We ran r2SCAN+rVV10 on a film of CeO2 (110) [Fm-3m] on SiS2 (010) [Ibam] and found that its interfacial work of separation is 0.301 J m-2, its minimum interfacial distance is 3.06 Å and its interface dipole is -0.111 eV.
When Al (100) [Fm-3m] on top of ZnGa2O4 (100) [Fd-3m], coincidence cell 2 is calculated with r2SCAN+rVV10 with HSE06 band edges (remark: this method failed a lab check: a barrier's change between two metals on one substrate), the n-SBH is 0.178 eV and the p-SBH is 4.24 eV.
We ran r2SCAN+rVV10 on a film of La2BiO2 (101) [I4/mmm] on GeO2 (100) [P4_2/mnm] and found that its minimum interfacial distance is 2.37 Å and its interface dipole is -3.94 eV.
When Pd5B2 (100) [C2/c] on top of GaN (11-20) [P6_3mc] is calculated with r2SCAN+rVV10 with HSE06 band edges (remark: this method failed a lab check: a barrier's change between two metals on one substrate), the n-SBH is 1.11 eV and the p-SBH is 2.09 eV.
We ran r2SCAN+rVV10 on a film of LaAlO3 (100) [Pm-3m] on BaO2 (001) [I4/mmm] and found that its interfacial work of separation is 1.68 J m-2, its minimum interfacial distance is 1.88 Å and its interface dipole is 1.11 eV.
We ran an estimate of the branch point (r2SCAN) on TlPbBiMg3In2O12 in R3, #146 and found that its branch-point energy relative to the valence band maximum is 2.85 eV.
When Fm-3m KH(100) on Fm-3m RbF(100) is calculated with r2SCAN+rVV10 with HSE06 band edges, the E_v(KH) - E_v(RbF) is 3.65 eV and the E_c(KH) - E_c(RbF) is 0.414 eV.
When Co2MnSi (110) [Fm-3m] on top of ZnS (110) [F-43m] is calculated with r2SCAN+rVV10 with HSE06 band edges (remark: this method failed a lab check: a barrier's change between two metals on one substrate), the n-SBH is 0.475 eV and the p-SBH is 2.93 eV.